DFT results

With r2SCAN meta-GGA, we obtain for Ti2V (Cmmm) a plasma frequency of 3.42 eV, a rms Fermi velocity of 2.52 ×10⁵ m/s, a resistivity times mean free path of 11.4 ×10⁻¹⁶ Ω m², a lowest plasma frequency of 2.96 eV, a highest plasma frequency of 3.93 eV and a resistivity times mean free path along best axis of 8.01 ×10⁻¹⁶ Ω m².

With r2SCAN meta-GGA, we obtain for MoYN3 (P2_1/m) an elastic constant (C46) of -7.8 GPa.

With HSE06 hybrid DFT, we obtain for ordered CdSnSb0.5P1.5 (C2) a calculated least direct gap of 0.81 eV, a calculated band gap with spin-orbit coupling of 0.74 eV and a calculated least direct gap with spin-orbit coupling of 0.74 eV.

Calculations on ClO2 (Pbca) with r2SCAN+rVV10 yield a hole mass (along b) of 1.8 m_e, a hole mass (along c) of 2.2 m_e and a hole mass (along a) of 4.1 m_e.

With r2SCAN+U+rVV10, we obtain for MnSn2(BO3)2 (C2/m) a field gradient Vzz (B) of 2.68 ×10²¹ V/m², a field gradient's asymmetry (B) of 0.05, a quadrupole coupling size (B) of 2.63 MHz and a highest NQR line (B) of 1.32 MHz.

Calculations on Al12W (Im-3) with r2SCAN meta-GGA yield an absorption of a small sphere in water (400 to 700 nm) of 7.1 μm²/μm³ and an absorption of a small sphere in water (700 to 1350 nm) of 2.3 μm²/μm³.

Calculations on NiYRbS3 (P2_1/m) with r2SCAN+rVV10 yield a mean Bader charge (Rb) of 0.83 e, a mean Bader charge (Y) of 2.01 e, a mean Bader charge (Ni) of 0.65 e and a mean Bader charge (S) of -1.16 e.

With r2SCAN+rVV10, we obtain for IrCoCa2 (R3m) a resistivity times mean free path along worst axis of 147 ×10⁻¹⁶ Ω m².

Calculations on PdC6N2H18Cl2 (C2/m) with r2SCAN+rVV10 yield a nearest neighbours (N–H) of 1.02 Å, a nearest neighbours (H–C) of 1.09 Å, a nearest neighbours (N–Pd) of 2.04 Å and a nearest neighbours (Pd–Cl) of 2.30 Å.

Calculations on GaZn2La4 (R-3m) with r2SCAN meta-GGA yield a mean Bader charge (La) of 0.99 e, a mean Bader charge (Zn) of -1.37 e and a mean Bader charge (Ga) of -1.21 e.

With r2SCAN meta-GGA, we obtain for LaCo3Sn2 (P63/mmc) a permittivity at 633 nm (ε1) of -1.4 and a permittivity at 633 nm (ε2) of 13.

With r2SCAN meta-GGA, we obtain for Ga2YLa2 (C2/m) an electrons per atom (filled shells, Ga 4s) of 1.2, a band centre from the Fermi level (filled shells, Ga 4s) of -5.93 eV, an electrons per atom (filled shells, Ga 4p) of 2.3 and a band centre from the Fermi level (filled shells, Ga 4p) of -1.36 eV.

Calculations on TiMg3SrN4 (I4_1/a) with r2SCAN meta-GGA yield an energy above hull of 0.0 meV/atom, a cohesive energy of 4.68 eV/atom and a density of 3.65 g/cm³.

Calculations on CuCoZr2 (P4/mmm) with r2SCAN meta-GGA yield a magnetisation of 0.065 T and a spin polarisation at Fermi level of 7 %.

With r2SCAN+U, we obtain for V2Al4O9 (P-3c1) an electron density of states mass of 6.2 m_e, an effective density of conduction states at 300 K of 3.9e+20 per cm³, a distance to the next conduction band of its spin of 0.00 eV, a hole mass of 5.4 m_e, a hole density of states mass of 6.9 m_e and an effective density of valence states at 300 K of 4.5e+20 per cm³.

Calculations on Ca5Rh2Ag2 (Cmce) with r2SCAN meta-GGA yield a unscreened plasma energy of free electrons of 2.39 eV, a least unscreened plasma energy over polarisations of 2.28 eV, a lowest plasmon of 9.37 eV, a plasmonic quality −ε1/ε2 at 633 nm of 0.27, a sunlight absorbed by an opaque piece of 42 % and a daylight through a 10 nm film of 34 %.